Simulation summary

When a substitutional Pt impurity at the Pd site in monoclinic MnCo$_{4}$Pd (#10) (1 in 6) is calculated with SevenNet-0 (machine-learned potential), the energy of substitution is -0.42 eV.
When a neutral As antisite on the Al site in orthorhombic ordered In$_{0.5}$Al$_{0.5}$As$_{0.5}$Sb$_{0.5}$ (#31) (32-atom cell, from the pure elements) is calculated with r²SCAN+D4 (remark: doubtful: it includes the strain energy of another functional's geometry), the E$_{f}$ is 1.95 eV.
When a substitutional Rh impurity at the Ni site in tetragonal Ni$_{2}$B (#140) (1 in 16) is calculated with PBEsol, the mean density of states in a window of roughly ±0.4 eV centred on E$_{F}$ is 0.669 states/eV per atom.
When a neutral missing Cu atom in tetragonal YCuMnGe$_{2}$ (#119) (25-atom cell, from the pure elements) is calculated with MACE-MPA-0 (machine-learned potential), the E$_{f}$ is 0.74 eV.